## h-BN in P63/mmc, interstitial Al
DD-RSH-CAM results
remark: a lower state may be missing; this method missed its lab check
trap level Et − Ev (+/3+): 2.39 eV
trap depth Ec − Et (+/3+): 4.34 eV
trap level Et − Ev (0/+): 4.89 eV
donor ionization energy (0/+): 1.84 eV
acceptor ionization energy (-/0): 5.25 eV
trap depth Ec − Et (-/0): 1.48 eV

## Cl-adatom defect on free-standing monolayer SnS in the puckered phase
r²SCAN+rVV10 with spin–orbit coupling results
remark: such values missed their lab check
trap level Et − Ev (-/+): 0.60 eV
trap depth Ec − Et (-/+): 1.18 eV
position of the +1/-1 defect transition level relative to E_vac: -4.36 eV

## beta-Ga2O3, Bi at the Ga position (Bi_Ga), in its lowest form at each charge
DFT (r2SCAN) results
remark: not checked against measurements
trap level Et − Ev (0/+): 1.30 eV
dε(+1/0)/dP, referenced to the VBM: 21 meV/GPa
d[EC − ε(+1/0)]/dP: 24 meV/GPa

## cubic AlAs, Al antisite on the As site (Al_As), in its lowest form at each charge
hybrid DFT (HSE06) results
remark: not checked against measurements
acceptor ionization energy (-/0): 1.16 eV
dε(0/-1)/dP, referenced to the VBM: 2 meV/GPa
d[EC − ε(0/-1)]/dP: -23 meV/GPa